Q: What does PBE0-D3(BJ)/SMD//B3LYP-D4 give for Si–N bond cleavage in the silicon nitride cluster model Si(NH2)2F-NHSiH3 by two HF molecules in aqueous solution (microsolvated by 3 additional H2O, c(preassociated etchant) = 1 mol/L, associative path) (remark: this method missed its lab check; the change with temperature is unreliable; probably overstates the barrier, as another protonated group would leave first; ωB97M-V's Si-N barriers are far below those from measured etch rates)?
A: The log10 of the Eyring rate per bond in s⁻¹ (80 °C, 1 mol/L of preassociated etchant) is 5.1.

Task: estimate the hybrid DFT (HSE06) result for a regular Si-Si bond with added H near the interface of nitrided SiO2 on Si(001) (1.2 angstroms inside the silicon from interface 1) (remark: one site in one model; shallow levels aren't counted).
Answer: stable charge with the Fermi level at the VBM of Si 1 e and stable charge with the Fermi level at the CBM of Si -1 e

Q: What does r²SCAN+rVV10 give for an O atom (bonded to H and C, and to Ti of the surface) of intact adsorbed hexafluoroacetylacetone (enol) on bare C54-TiSi2(001) (coverage 0.64 per nm²) (remark: the thin slab distorts; the surface is metastable, as it has a lower form)?
A: The bond length O-H is 0.97 Å, the bond length O-C is 1.47 Å, the bond length O-Ti (to the surface) is 2.22 Å and the height above the adsorbate-free surface's top heavy atom is 2.0 Å.

Task: estimate the DFT (PBEsol) result for InP (indium phosphide) [F-43m] (under uniaxial compression along [100], all other stress components relaxed).
Answer: true compressive stress (at 24% compressive strain) 5.73 GPa and true compressive stress (at 26% compressive strain) 5.55 GPa

Q: What does ωB97M-V/SMD//B3LYP-D4 with 12 explicit outer waters give for Cu(C4H5NO4)(H2O)⁻ (aq) (T-shaped, singlet, ligand bound by 1 amine N and 1 carboxyl O; ligand, in any protonation state: L-aspartate)?
A: The total intrinsic atomic orbital charge on the outer waters is -0.34 e.

Task: estimate the r²SCAN + a Boltzmann size-effect model result for D0a MoNi3 ((001) top surface, current along [100], single crystal, fully diffuse surfaces, setting with a < b) (remark: not checked against measurements; its bulk resistivity comes from a calculation that missed its lab check).
Answer: square-wire resistivity at 295 K (5 nm wide) 97.9 μΩ cm, square-wire resistivity at 295 K (10 nm wide) 69.3 μΩ cm and square-wire resistivity at 295 K (20 nm wide) 55.7 μΩ cm

Task: estimate the LAK with a full core hole on r²SCAN geometries result for an O atom (of a hydroxyl; neighbours In at 2.22 Å (which has 6 O), In at 2.25 Å (6 O), Zn at 2.32 Å (5 O); H at 0.976 Å; 0.98 Å from the defect) at interstitial H (charge +1; as a hydroxyl; nearest metals Zn at 2.3 Å, In at 2.7 Å, In at 2.7 Å, In at 2.8 Å and Zn at 3.0 Å) in melt-quenched amorphous InGaZnO4 (quench rate 3 K/ps) (remark: such values missed their lab check; a learned potential made the glass).
Answer: shift of the onset of the O K-edge absorption (relative to the same atom without the defect) 1.93 eV and shift of the centroid of the O K-edge absorption (relative to the same atom without the defect) 0.58 eV

Task: estimate the RPBE ΔSCF on r²SCAN+rVV10 geometries result for an O atom (in C8H10O2Ru; bonded to C, and to Ti of the surface; O-C 1.19 Å, O-surface Ti 2.24 Å) of the adsorbed product of the step Ru(dmbd)(CO)3 → Ru(dmbd)(CO)2* + CO* (dmbd = 2,3-dimethylbutadiene) on bare TiN(100) (coverage 0.86 per nm²) (remark: its lab check passed, but had no case like this; the product may have lower forms).
Answer: core-level O 1s binding energy (from the Fermi level, calibrated to one measured line) 532.83 eV

Q: What does r²SCAN ΔSCF on r²SCAN+rVV10 geometries give for a surface Zr atom (bonded to 6 O, and to F of the adsorbate; 0.8 Å below the adsorbate-free surface's top heavy atom; one of 2 alike) beside reacted hexafluorobutadiene (split into C4F4 (on O and Zr) and 2 × F (on Zr)) on clean monoclinic ZrO2(-111) slab (at a coverage of 0.75/nm²) (remark: its lab check passed, but had no case like this; its calibration, in a metal, may not carry over; other products may be lower; less sure for a transition metal in a compound)?
A: The core-level Zr 3d5/2 binding energy (from the vacuum level of the adsorbate-free surface, calibrated to one measured line) is 186.96 eV.

Q: What does LDA on r²SCAN+rVV10 geometries give for a shorted capacitor of polar (Pca21) HfO2 (111) between Ru(0001) electrodes (6 cation planes thick, hcp Ru strained to fit the film, abrupt single-domain model, polarization counted from cubic fluorite) (remark: not checked against measurements)?
A: The out-of-plane electric field in the film (negative if it opposes the polarization) is 1.2 MV/cm.

Q: What does DFT (PBEsol) give for Mg impurity in the Σ5 (001) twist GB of bcc Mo (solute concentration at the boundary of 1 atom/0.99 nm²) (remark: only its sign in r2SCAN was checked against measurements)?
A: The Rice-Wang change in the work of separation per solute atom (negative if embrittling) (solute at its most stable site on either fracture surface) is -1.98 eV.

Task: estimate the harmonic transition-state theory on optB88-vdW//rev-vdW-DF2 result for the elementary step CH3NC(CH3)(O)NCH3* + * → CH3NC(CH3)O* + CH3N* on Ru(0001) (remark: the same calculation in rev-vdW-DF2 missed its lab check on barriers).
Answer: log10 of the forward rate constant in s⁻¹ (200 °C) 10.8, log10 of the forward rate constant in s⁻¹ (300 °C) 11.3, log10 of the forward rate constant in s⁻¹ (400 °C) 11.7 and log10 of the backward rate constant in s⁻¹ (300 °C, per site at unit coverages) -4.7

Task: estimate the DFT (r2SCAN) result for a F interstitial in TaN (tantalum nitride) [P-6m2] (most favorable position, F surrounded by 3 Ta and 6 N atoms).
Answer: vibrational energy ħω of F in the fixed host (lowest of three modes) 41 meV, vibrational energy ħω of F in the fixed host (middle of three modes) 97 meV and vibrational energy ħω of F in the fixed host (highest of three modes) 97 meV

Task: estimate the optB88-vdW//r²SCAN+rVV10 result for the reaction O-H* + Ru(acac)3 → O-Ru(acac)2* + Hacac (Ru(acac)3 = tris(acetylacetonato)ruthenium) at a full inhibitor layer of acetic acid (bound by AcOH + OH* → C2H3O2* + H2O; 3.4 per nm²) on amorphous SiO2 surface with an OH density of 4.1 nm⁻² (lateral cell area: 1.45 nm²) (remark: not checked against measurements; an unconfirmed saddle; one patch of a glass that a learned potential made; the slab has a lower form).
Answer: transition-state energy (relative to the separated reactants) 0.76 eV

Task: estimate the r²SCAN+rVV10 result for Ca/Ti co-substituted wurtzite AlN with cation-site fractions of 8.33% Ca and 8.33% Ti ((0001) film, equibiaxial strain -1%, one SQS realization, cell contents Al40Ca4Ti4N48) (remark: not checked against measurements).
Answer: lattice constant a 3.148 Å and lattice constant c 5.059 Å

Q: What does scalar-relativistic r²SCAN give for an isolated pair of neutral Al and Se atoms (lowest electronic state found, relative to the separate atoms) (remark: not checked against measurements)?
A: The interaction energy (0.2 Å apart) is 8426.8 eV, the interaction energy (0.25 Å apart) is 5278.5 eV, the interaction energy (0.3 Å apart) is 3446.3 eV, the interaction energy (0.35 Å apart) is 2333.0 eV, the interaction energy (0.4 Å apart) is 1641.7 eV and the interaction energy (0.45 Å apart) is 1198.2 eV.